crystal & space group & system & functional & remark & result \\
\hline
hydroxylated (111) surface of bixbyite-type In$_2$O$_3$, bearing 3.4 bridging OH groups per square nanometre & - & reaction O-H* + Ti(OiPr)4 → O-Ti(OiPr)3* + iPrOH (first ligand exchange), 1.78 nm² supercell & r2SCAN+rVV10 & not checked against measurements & adsorption energy of the reactant before it reacts (negative values mean binding) -2.38 eV; energy of the separated products relative to the separated reactants -1.43 eV; energy of the separated products relative to the separated reactants, at the best site found -1.78 eV; reaction energy ΔE, separated reactants → adsorbed products (before desorption) -2.93 eV; ΔE$_{des}$ of the gaseous product 1.50 eV \\
4-layer stack of H-MoTe2 in AbA BaB AbA BaB stacking & - & bottom-up stacking notation, uppercase anions & LDA & not checked against measurements & vertical distance between the adjacent surface atomic planes of layers 1 and 2, counted from the bottom 3.285 Å; vertical distance between the adjacent surface atomic planes of layers 2 and 3, counted from the bottom 3.297 Å; vertical distance between the adjacent surface atomic planes of layers 3 and 4, counted from the bottom 3.285 Å \\
perovskite-phase LaScO$_3$ & - & (001) layer biaxially strained by -2%, P21/m space group & DD-PBE0 on r2SCAN+rVV10 geometries & not checked against measurements & computed energy gap 6.0 eV \\
amorphous mixed oxide of indium, gallium and zinc in the atomic proportions 2:1:2 & - & In atom (bonded to 6 O; 2.67 Å from the defect) at interstitial H (charge +1; as a hydroxyl; nearest metals In at 2.6 Å, In at 2.7 Å, Zn at 2.7 Å, Zn at 2.8 Å and Zn at 3.0 Å) & r²SCAN & not checked against measurements; a learned potential made the glass; without the cell's charged background, about 0.2 eV higher per unit of positive charge; with the core hole its sign may differ & initial-state In 1s binding energy relative to the average for indium in the defect-free film -0.39 eV; initial-state In 1s core-level binding energy shift relative to the same atom in the defect-free structure 0.12 eV \\
Zr substituting for Hf at the 180° domain wall on (110) in ferroelectric orthorhombic (Pca2_1) Hf$_{0.5}$Zr$_{0.5}$O$_2$ & - & with the tetragonal pattern reversed and the polar layers in register, cations ordered in planes that alternate along c, charge 0, defect at (0.5, 0.5, 0) of the non-polar parent's cell, one defect per 74 Å² of wall & r2SCAN on r2SCAN+rVV10 geometries & not checked against measurements & defect–domain-wall binding energy (positive = attractive) 0.025 eV; abs(E$_{domain}$ 1 − E$_{domain}$ 2) of the defect 0.001 eV \\
Ru at the Σ11 (113)[1-10] symmetric tilt grain boundary in fcc Rh & - & substituting for Rh 2.3 Å from the boundary plane, one solute atom per 0.84 nm² & r²SCAN & this method missed its lab check & solute binding energy relative to a substitutional site in bulk Rh, negative if bound -0.01 eV \\
Al5Mo & R-3c & antisite disorder, long-range order parameter 0.74, where 1 is ordered and 0 random & PBEsol & - & typical d$_{NN}$(Mo–Mo) 3.73 Å; typical nearest-neighbor distance from Mo to Al 2.68 Å; typical d$_{NN}$(Al–Al) 2.70 Å \\
hexagonal VSi$_2$ & P6$_2$22 & (10$\bar{1}$3) surface plane, outer planes as cut: Si/V2/Si/Si2 at depths of 0.0/0.3/0.7/1.0 Å & optB88-vdW//rev-vdW-DF2 & not checked against measurements & surface energy per unit area (at mid-range chemical potentials) 2.6 J m⁻² \\